Formula  Space group  System  Method  Remark  Result
BaGaAl(100) surface  P4/nmm, no. 129  6.7 Å thick film  PBEsol  -  work function Φ 3.0 eV
Be3CuSe2Te2  C2, no. 5  -  PET-MAD-S 1.6 (machine-learned potential)  -  polycrystalline transverse sound velocity 2.449 km s⁻¹; Debye temperature from elastic constants 297.0 K
TaW2Mo(110) surface  F-43m, no. 216  4.5 Å thick film  PBEsol  -  work function Φ 4.6 eV
Y2ScInN4  Pmm2, no. 25  neutral antisite Sc on the Y sublattice (site 1 of 2), relative to the pure elements, supercell of 32 atoms  r2SCAN  -  formation energy E_f -0.3 eV
trigonal Na3InCl6(0001) surface  -  6.2 Å thick film  GW (G0W0@PBE)  -  computed direct band gap 7.609 eV
silver tricyanomethanide (AgC4N3)  Ima2, no. 46  Br-for-Ag substitution, 1 of 4 replaced  vdW-DF-cx  -  substitution energy 0.5 eV
BaMgAsH(100) surface  P4/nmm, no. 129  11.0 Å thick film  LDA  -  conduction band minimum below the vacuum level 2.1 eV
Y4Bi3PS4  I-42m, no. 121  -  PBEsol  -  enthalpy of formation -1.4 eV atom⁻¹
lanthanum vanadate (LaVO4)  P21/c, no. 14  -  LDA  doubtful: it includes the strain energy of another functional's geometry  enthalpy of formation -3.3 eV atom⁻¹
Ga2AlB2As5  Cm, no. 8  Te-for-B substitution (site 1 of 2), 1 of 12 replaced  r2SCAN  -  cell length a 19.82 Å; b lattice parameter 3.810 Å; length of lattice vector c 5.335 Å; mean dopant-site bond length (CN = 4) 2.760 Å; atomic volume change ΔΩ/Ω0 2.869 %
Zr6IrTe2  P31m, no. 157  W-for-Zr substitution (14-fold site), 1 of 18 replaced  PBEsol  -  density of states N(E) averaged over approximately EF ± 0.4 eV 0.697 states/eV per atom
InGa4As4Sb  Cm, no. 8  -  PBEsol  -  bulk elastic modulus 62 GPa